DFT results

compound & case & theory & remark & ΔE_sub of Zr relative to the most stable Zr state there [eV] \\
\hline
Zr diffusion along the coincidence interface of Rh(111) with Ti-terminated TiN(111) & matched at 16:13 surface cells, rotated by 13.9°, TiN strained by -0.4% and -0.4% & RPBE & the same calculation in r2SCAN missed its lab check; an idealized interface & 0.00 \\